Q: What does GGA-PBEsol give for magnesium mercury zinc sulfide (Mg$_3$Hg$_2$ZnS$_6$) (#156) (in the unit cell of Cd$_3$Hg$_2$ZnS$_6$)?
A: The lowest Γ-point phonon frequency excluding acoustic modes (imaginary reported as negative) is 24.62 1/cm.

Q: What does rVV10 give for strontium thorium bromide (SrThBr$_6$) (#12) (remark: doubtful)?
A: The electron effective mass m* is 8.73 m_e.

Task: estimate the DFT-LDA result for MgPd2As (Fm-3m) (on the lattice of MgPd2Sb).
Answer: density of electronic states g(E) within roughly 0.2 eV on either side of the Fermi level 0.379 states/eV per atom and mean magnitude of the group velocity on the Fermi surface 5.578 10⁵ m/s

Task: estimate the HISS result for SrGeBr6 (Fm-3m).
Answer: average volume per atom 41.3 Å3/atom